Simulation summary

Within PBEsol ΔSCF on r²SCAN+rVV10 geometries, an O atom (bonded to C) of intact adsorbed CO on amorphous HfO2 bearing 6.7 OH groups per square nanometer (θ = 0.84 nm⁻²) (remark: not checked against measurements; one small patch, and a learned potential made the glass; less sure, as electrons probably drifted into a level that the hole pulls down) is found to have an O 1s core-electron binding energy shift (ΔCEBE) relative to O bound to C in an isolated CO molecule of -2.93 eV.
An O atom (neighbours Ga at 1.82 Å (which has 4 O), Zn at 1.93 Å (4 O), Zn at 1.94 Å (4 O)) in amorphous gallium-zinc oxide (2:1 Ga:Zn) (non-defective cell, melt-quench realization 2) was studied in HSE06 ΔSCF on r²SCAN geometries (remark: not checked against measurements; a learned potential made the glass), where its core-electron binding energy shift ΔCEBE of O 1s from the O mean in the defect-free film equals -0.29 eV.
An O atom (neighbours Zn at 1.96 Å (which has 4 O), Zn at 1.98 Å (4 O), In at 2.06 Å (5 O), Zn at 2.34 Å (5 O)) in amorphous indium-zinc oxide (1:3 In:Zn) (non-defective cell, melt-quench realization 4) was studied in r²SCAN ΔSCF (remark: not checked against measurements; a learned potential made the glass), where its core-electron binding energy shift ΔCEBE of O 1s from the O mean in the defect-free film equals -0.02 eV.
Within r²SCAN ΔSCF, an O atom (neighbours Ga at 1.85 Å (which has 3 O), Zn at 1.95 Å (4 O), In at 2.06 Å (6 O); 3.23 Å from the defect) at an O vacancy (charge 0; the missing O was bonded to 3 Ga; nearest metals Ga at 1.4 Å, Ga at 1.6 Å, Ga at 2.1 Å, Ga at 2.8 Å and Ga at 3.4 Å) in amorphous 1:4:1 indium-gallium-zinc oxide (remark: not checked against measurements; a learned potential made the glass) is found to have a core-electron binding energy shift ΔCEBE of O 1s from the O mean in the defect-free film of -1.14 eV.
Within HSE06 ΔSCF on r²SCAN geometries, an O atom (neighbours Zn at 1.91 Å (which has 4 O), In at 2.07 Å (5 O), In at 2.18 Å (6 O); 2.35 Å from the defect) at an O vacancy holding one H (charge +1; as H on metal; the missing O was bonded to 2 In, 1 Ga and 1 Zn; nearest metals In at 2.0 Å, In at 2.2 Å, Zn at 2.5 Å, Ga at 2.8 Å and Zn at 3.6 Å) in amorphous 5:1:3 indium-gallium-zinc oxide (remark: not checked against measurements; a learned potential made the glass; the structure isn't a minimum in HSE06; without the cell's charged background, about 0.2 eV higher per unit of positive charge) is found to have a core-electron binding energy shift ΔCEBE of O 1s from the O mean in the defect-free film of -0.46 eV.
An O atom (bonded to 2 Si at 1.61 to 1.62 Å with an angle of 156°; 3.7 Å from the defect's centre; 2.1 Å into the amorphous SiO2 from the interface) at a Si dangling bond (backed by three Si) (charge 0; spin moment 1 μB; 0.9 Å into the Si from the interface) in a stack of SiO2 on Si(001) under 1.5% biaxial tension was studied in PBEsol ΔSCF on HSE06 geometries (remark: atoms' shifts narrowly missed their lab check; one small model of the interface; the mean of any spin-split line), where its O 1s binding energy shift relative to the average inside the defect-free amorphous SiO2 equals -0.12 eV.
Within LAK ΔSCF on r²SCAN geometries, an O atom (of a hydroxyl; neighbours Zn at 2.00 Å (which has 4 O), Zn at 2.15 Å (4 O), In at 2.18 Å (6 O); H at 0.979 Å; 0.98 Å from the defect) at interstitial H (charge +1; as a hydroxyl; nearest metals Zn at 2.5 Å, Zn at 2.5 Å, In at 2.6 Å, Zn at 2.7 Å and Ga at 3.1 Å) in amorphous InGaZnO4 (a-InGaZnO4) (remark: a learned potential made the glass; includes a lasting rearrangement of the glass; without the cell's charged background, about 0.2 eV higher per unit of positive charge) is found to have a core-electron binding energy shift ΔCEBE of O 1s from the O mean in the defect-free film of 1.79 eV.
An O atom (neighbours Zn at 1.97 Å (which has 4 O), In at 2.13 Å (5 O), In at 2.19 Å (5 O), In at 2.22 Å (5 O)) in amorphous 2:1:1 indium-gallium-zinc oxide (non-defective cell, melt-quench realization 1) was studied in r²SCAN ΔSCF (remark: not checked against measurements; a learned potential made the glass), where its core-electron binding energy shift ΔCEBE of O 1s from the O mean in the defect-free film equals 0.46 eV.
Within PBEsol ΔSCF on r²SCAN+rVV10 geometries, an O atom (in C5H2F6O2; bonded to H and C; accepting an H bond from O, donating an H bond to O) of reacted hexafluoroacetylacetone (enol) (inserted into a surface Si-Si bond) on Si(100)-(2×1), with one OH and one H on each dimer, and every OH on the same side of the row (coverage 0.85 per nm²) (remark: not checked against measurements; other products may be lower) is found to have a core-level O 1s binding-energy shift (relative to O bonded to H and C in gaseous Hhfac) of -2.16 eV.
Within LAK ΔSCF on r²SCAN geometries, an O atom (neighbours Zn at 1.99 Å (which has 4 O), In at 2.12 Å (5 O), In at 2.16 Å (5 O)) in amorphous In-Ga-Zn oxide (In:Ga:Zn = 5:1:6) (defect-free, quenched sample 2) (remark: not checked against measurements; a learned potential made the glass) is found to have a core-electron binding energy shift ΔCEBE of O 1s from the O mean in the defect-free film of -0.50 eV.
An O atom (neighbours Zn at 1.82 Å (which has 3 O), Zn at 2.00 Å (4 O), Zn at 2.06 Å (4 O), Zn at 2.16 Å (4 O); 2.46 Å from the defect) at an O vacancy (charge +2; the missing O was bonded to 4 Zn; nearest metals Zn at 2.1 Å, Zn at 2.3 Å, Zn at 2.3 Å, Zn at 2.4 Å and Zn at 2.9 Å) in amorphous Ga-Zn oxide (Ga:Zn = 1:5) was studied in HSE06 ΔSCF on r²SCAN geometries (remark: not checked against measurements; a learned potential made the glass; without the cell's charged background, about 0.2 eV higher per unit of positive charge), where its core-electron binding energy shift ΔCEBE of O 1s from the O mean in the defect-free film equals 0.27 eV.
An O atom (bonded to 1 Ga at 1.84 Å and 2 In at 2.12 to 2.17 Å; 5.5 Å from the defect's centre; 3.4 Å into the amorphous InGaZnO4 from the interface) at an O vacancy (charge 0; 6.5 Å into the amorphous InGaZnO4 from the interface) in a stack of amorphous HfO2 on an amorphous InGaZnO4 substrate was studied in PBEsol ΔSCF on HSE06 geometries (remark: atoms' shifts narrowly missed their lab check; one small model of the interface), where its E_B(O 1s, with defect) − E_B(O 1s, same atom without defect) equals -0.08 eV, its initial-state component of the O 1s CLS vs. the same atom in the defect-free cell equals -0.05 eV and its final-state (screening) contribution to the O 1s binding energy shift relative to the same atom in the defect-free structure equals -0.03 eV.
A H interstitial (H_i) in ordered Hf0.5Zr0.5O2 in Pc, #7 (polar orthorhombic phase, Hf and Zr in alternate (001) planes, charge +1, atom: O with 1 H at 0.98 Å, 2 Hf at 2.16 to 2.26 Å and 1 Zr at 2.35 Å, 1.0 Å from the defect) was studied in HSE06 ΔSCF on r²SCAN geometries (remark: such values missed their lab check), where its O 1s core-level shift relative to the same site in the perfect crystal equals 2.60 eV and its O 1s core-level binding energy shift relative to the average over O sites in the perfect crystal equals 2.36 eV.
An O atom (bonded to 1 Si at 1.65 Å and 2 Hf at 2.09 to 2.12 Å; 2.4 Å from the defect's centre; 0.2 Å into the monoclinic HfO2 from the interface) at an O vacancy (charge 0; 2.6 Å into the monoclinic HfO2 from the interface) in a stack of m-HfO2(001) on a-SiO2 was studied in HSE06 ΔSCF (remark: atoms' shifts narrowly missed their lab check; one small model of the interface), where its O 1s core-level shift (CLS) referenced to the mean binding energy within the m-HfO2 in the absence of the defect equals 0.51 eV.
An O atom (in CO; bonded to C) of the adsorbed product of the step Ru(dmbd)(CO)3 → Ru(dmbd)(CO)2* + CO* (dmbd = 2,3-dimethylbutadiene) on Ru(0001), with a quarter layer of O in hcp hollows (2×2) (coverage 0.99 per nm²) was studied in PBEsol ΔSCF on r²SCAN+rVV10 geometries (remark: not checked against measurements; the product may have lower forms), where its O 1s binding energy shift vs. C-bonded O in gaseous Ru(dmbd)(CO)3 after adding the work function of the surface without the adsorbate equals -1.90 eV.
An O atom (bonded to 2 Si at 1.63 Å with an angle of 130°; 5.9 Å into the amorphous SiO2 from the interface) in a stack of amorphous ZrO2 on an amorphous SiO2 substrate was studied in r²SCAN ΔSCF on HSE06 geometries (remark: atoms' shifts narrowly missed their lab check; one small model of the interface; includes this model's interface dipole), where its O 1s core-level shift with respect to the mean binding energy in the a-ZrO2 interior equals 2.10 eV.